{"formula": "O vacancy in amorphous In–Zn–O with a cation ratio In:Zn of 1:2", "case": "156-atom model no. 3, EF = E_CBM, chemical potential from ½O2", "xc": "HISS", "remark": "a learned potential made the glass; not checked against measurements", "formation energy E^f[X^q] of the lowest-energy site, q = +2 [eV]": 2.20, "formation energy E^f[X^q] of the lowest-energy site, q = 0 [eV]": 1.99}
{"formula": "an O vacancy in amorphous InGaZnO4", "case": "168-atom sample no. 8, Fermi level at the conduction band minimum, against ½O2", "xc": "HISS", "remark": "a learned potential made the glass; not checked against measurements; corrected for the glass's own relaxation", "formation energy E^f[X^q] of the lowest-energy site, q = +2 [eV]": 3.16}
{"formula": "H_i in a-In-Ga-Zn-O (In:Ga:Zn = 1:1:2)", "case": "162-atom model no. 5, EF = E_CBM, chemical potential from ½H2", "xc": "DD-PBE0", "remark": "a learned potential made the glass; not checked against measurements; includes a lasting rearrangement of the glass", "most-stable-site formation energy (charge -1, OH plus two adjacent trapped electrons) [eV]": 0.14}
{"formula": "O vacancy in amorphous In–Zn–O with a cation ratio In:Zn of 1:3", "case": "sample average, EF set to the CBM, μ = ½E(O2)", "xc": "HSE06 (relaxed in HSE06)", "remark": "a learned potential made the glass; not checked against measurements", "formation energy E^f[X^q] of the lowest-energy site, q = +2 [eV]": 1.74, "formation energy E^f[X^q] of the lowest-energy site, q = 0 [eV]": 2.40}
{"formula": "H_i in a-In-Ga-Zn-O (In:Ga:Zn = 1:1:4)", "case": "156-atom model no. 3, EF = E_CBM, chemical potential from ½H2", "xc": "DD-PBE0", "remark": "a learned potential made the glass; not checked against measurements", "formation energy E^f[X^q] of the lowest-energy site, q = +1 [eV]": -0.55, "defect formation energy at the lowest-energy site (q = -1, only the hydride counted for q = -1) [eV]": 0.26, "most-stable-site formation energy (charge -1, OH plus two adjacent trapped electrons) [eV]": 0.13}
{"formula": "V_O in amorphous In-Ga-Zn-O (In:Ga:Zn = 2:1:1 at. ratio)", "case": "171-atom model no. 6, EF = E_CBM, chemical potential from ½O2", "xc": "r2SCAN meta-GGA", "remark": "a learned potential made the glass; not checked against measurements", "formation energy E^f[X^q] of the lowest-energy site, q = +2 [eV]": 1.69, "formation energy E^f[X^q] of the lowest-energy site, q = 0 [eV]": 2.71}
{"formula": "H interstitial in amorphous Ga-Zn-O (Ga:Zn = 1:5)", "case": "sample average, EF set to the CBM, μ = ½E(H2)", "xc": "HSE06 hybrid DFT", "remark": "a learned potential made the glass; not checked against measurements", "formation energy E^f[X^q] of the lowest-energy site, q = +1 [eV]": -0.84, "defect formation energy at the lowest-energy site (q = -1, only the hydride counted for q = -1) [eV]": 0.27}
{"formula": "V_O in amorphous In-Ga-Zn-O (In:Ga:Zn = 10:1:1 at. ratio)", "case": "177-atom model no. 5, EF = E_CBM, chemical potential from ½O2", "xc": "r2SCAN meta-GGA", "remark": "a learned potential made the glass; not checked against measurements", "formation energy E^f[X^q] of the lowest-energy site, q = +2 [eV]": 1.04}
{"formula": "O vacancy in amorphous In–Ga–O with a cation ratio In:Ga of 3:1", "case": "180-atom model no. 3, EF = E_CBM, chemical potential from ½O2", "xc": "r2SCAN meta-GGA", "remark": "a learned potential made the glass; not checked against measurements", "formation energy E^f[X^q] of the lowest-energy site, q = +2 [eV]": 1.58, "formation energy E^f[X^q] of the lowest-energy site, q = 0 [eV]": 2.94}
{"formula": "interstitial H in amorphous In-Ga-Zn oxide (In:Ga:Zn = 3:1:1)", "case": "168-atom sample no. 7, Fermi level at the conduction band minimum, against ½H2", "xc": "DD-PBE0", "remark": "a learned potential made the glass; not checked against measurements", "formation energy E^f[X^q] of the lowest-energy site, q = +1 [eV]": -1.13, "defect formation energy at the lowest-energy site (q = -1, only the hydride counted for q = -1) [eV]": 0.53, "most-stable-site formation energy (charge -1, OH plus two adjacent trapped electrons) [eV]": -0.17}
{"formula": "H interstitial in amorphous In-Zn-O (In:Zn = 1:5)", "case": "150-atom model no. 4, EF = E_CBM, chemical potential from ½H2", "xc": "HSE06 hybrid DFT", "remark": "a learned potential made the glass; not checked against measurements", "formation energy E^f[X^q] of the lowest-energy site, q = +1 [eV]": -1.13, "defect formation energy at the lowest-energy site (q = -1, only the hydride counted for q = -1) [eV]": 0.67}
{"formula": "O vacancy in amorphous In–Zn–O with a cation ratio In:Zn of 1:1", "case": "162-atom model no. 4, EF = E_CBM, chemical potential from ½O2", "xc": "r2SCAN meta-GGA", "remark": "a learned potential made the glass; not checked against measurements", "formation energy E^f[X^q] of the lowest-energy site, q = +2 [eV]": 1.30, "formation energy E^f[X^q] of the lowest-energy site, q = 0 [eV]": 2.30}
{"formula": "H_i in a-In-Ga-Zn-O (In:Ga:Zn = 1:3:2)", "case": "168-atom model no. 7, EF = E_CBM, chemical potential from ½H2", "xc": "HSE06 hybrid DFT", "remark": "a learned potential made the glass; not checked against measurements", "formation energy E^f[X^q] of the lowest-energy site, q = +1 [eV]": -0.49, "defect formation energy at the lowest-energy site (q = -1, only the hydride counted for q = -1) [eV]": 0.30, "most-stable-site formation energy (charge -1, OH plus two adjacent trapped electrons) [eV]": -0.19}
{"formula": "H interstitial in amorphous In-Zn-O (In:Zn = 5:1)", "case": "174-atom model no. 4, EF = E_CBM, chemical potential from ½H2", "xc": "r2SCAN meta-GGA", "remark": "a learned potential made the glass; not checked against measurements; the trap may ionise in a larger cell; includes a lasting rearrangement of the glass", "most-stable-site formation energy (charge -1, OH plus two adjacent trapped electrons) [eV]": 0.00}
{"formula": "H interstitial in amorphous Ga-Zn-O (Ga:Zn = 5:1)", "case": "174-atom model no. 2, EF = E_CBM, chemical potential from ½H2", "xc": "HSE06 (relaxed in HSE06)", "remark": "a learned potential made the glass; not checked against measurements", "formation energy E^f[X^q] of the lowest-energy site, q = +1 [eV]": 0.02, "defect formation energy at the lowest-energy site (q = -1, only the hydride counted for q = -1) [eV]": 0.20}
{"formula": "H_i in a-In-Ga-Zn-O (In:Ga:Zn = 1:4:1)", "case": "174-atom model no. 6, EF = E_CBM, chemical potential from ½H2", "xc": "HISS", "remark": "a learned potential made the glass; not checked against measurements; includes a lasting rearrangement of the glass", "most-stable-site formation energy (charge -1, OH plus two adjacent trapped electrons) [eV]": -0.83}